Within r2SCAN+rVV10, Se5Sn3 [No. 187] is found to have an enthalpy of formation of -0.32 eV/atom.
CrMg2N4Ti [No. 12] was studied in r²SCAN (remark: the magnetic order is undecided), where its magnetization M equals 0.25 μB per atom.
Within r²SCAN, Ga2HfO5 [No. 15] is found to have a density ρ of 7.56 g/cm^3, an energy above the lowest-energy combination of other phases of 111 meV atom⁻¹ and a cohesive energy Ec of 5.90 eV/atom.
Within PBEsol, Fe2GeNb4 [No. 65] is found to have an enthalpy of formation of -0.26 eV/atom.
Within r²SCAN, BaO2Zr [No. 99] is found to have a maximum atomic magnetic moment μ_max of 0.12 Bohr magnetons, a magnetic polarization J of 0.00 T, a Fermi-level spin polarization magnitude of 10 % and an energy of the lowest non-ferromagnetic order relative to the ferromagnetic state of 233 meV per magnetic atom.
Within r²SCAN, InNbTiV [No. 123] is found to have a maximum atomic magnetic moment μ_max of 2.22 Bohr magnetons, a magnetic polarization J of 0.00 T, a Fermi-level spin polarization magnitude of 0.00 % and an energy of the lowest non-ferromagnetic order relative to the ferromagnetic state of -324 meV per magnetic atom.
Within r2SCANh, As2FeNa3 [No. 72] is found to have a maximum atomic magnetic moment μ_max of 3.47 Bohr magnetons and a magnetic polarization J of 0.00 T.
MnSi2O5 [C2/c] was studied in r2SCAN+U, where its shear modulus μ equals 72 GPa and its Young's modulus equals 187 GPa.
Mn3Co3Si2 [Pn-3m] was studied in r²SCAN, where its enthalpy of formation equals -0.40 eV/atom.
Al4As4SeZn [No. 160] was studied in HSE06, where its calculated lowest direct bandgap equals 2.53 eV.
Within AFQMC on cohesion (with the RPA's size correction), brizziite (NaO3Sb) is found to have an auxiliary-field QMC cohesive energy E_coh of 4.19 eV/atom and a proportion of the cohesion energy arising from correlation effects of 49 %.
ScRhB [Cmcm] was studied in r²SCAN, where its cell volume per atom equals 13.1 Å³ per atom.
Within r²SCAN, the (011) surface plane of C7HN [No. 62] is found to have a surface formation energy of 0.06 J/m^2.
BF6Ni [No. 2] was studied in r2SCAN+U, where its cell volume per atom equals 12.6 Å³ per atom.
FeLi3N2 [No. 72] was studied in HSE06, where its calculated band-gap energy equals 3.09 eV.
Within HSE06, CuMg4O10V2 [No. 1] is found to have a maximum atomic magnetic moment μ_max of 0.73 Bohr magnetons and an energy of the lowest non-ferromagnetic order relative to the ferromagnetic state of -2 meV per magnetic atom.
Within r²SCAN, CsCuHfS3 [P21/m] is found to have an enthalpy of formation of -1.48 eV/atom.
Within r²SCAN, ScGa5As [P1] is found to have a magnetization M of 0.00 μB per atom.
Ba3Mn2O12Ta2 [No. 224] was studied in r2SCAN+U, where its maximum atomic magnetic moment μ_max equals 2.63 Bohr magnetons, its magnetic polarization J equals 0.00 T and its energy of the lowest non-ferromagnetic order relative to the ferromagnetic state equals -19 meV per magnetic atom.
Within r²SCAN, YThCo3 [Immm] is found to have a density ρ of 8.19 g/cm^3, an energy above the lowest-energy combination of other phases of 60 meV atom⁻¹, a cohesive energy Ec of 4.94 eV/atom and an electronic density of states at the Fermi level N(EF) of 0.77 per eV per atom.
AlMoNbO7 [No. 18] was studied in r2SCAN+rVV10, where its magnetization M equals 0.00 μB per atom.
Within r²SCAN, Na4SSe4W [No. 2] is found to have a cell volume per atom of 28.0 Å³ per atom.
The (110) surface of chalcopyrite ZnSnN2 [I-42d] was studied in PBEsol, where its valence band maximum below the vacuum level equals 5.43 eV.
Within r²SCAN, CrMnNbNiTi [No. 123] is found to have an enthalpy of formation of -0.07 eV/atom.